At the rev-vdW-DF2//r²SCAN+rVV10 level, MoO2Cl2 adsorbed on a full inhibitor layer of 3-hexyne (bound by hexyne + H* → C6H11*; 2.5 per nm²), less one molecule per cell, on amorphous HfO$_{2}$ with 6.7×10¹⁴ OH/cm² (surface cell area 1.19 nm²) (remark: not checked against measurements; includes a rearrangement of the surface; one patch of a glass that a learned potential made) shows a molecular E$_{ads}$, negative for exothermic adsorption of -0.76 eV. At the RPBE//r²SCAN+rVV10 level, the reaction N-H* + Hf(OtBu)4 → N-Hf(OtBu)3* + tBuOH (Hf(OtBu)4 = tetrakis(tert-butoxo)hafnium) on NH/TiN(111) (1 ML, adsorbed at the next-layer N sites) (surface cell area 1.47 nm²) (remark: r2SCAN+rVV10 missed its lab check on barriers; the saddle covers only part of the step) shows an activation energy from the adsorbed state of 1.95 eV and an apparent activation energy relative to the separated reactants of 2.81 eV.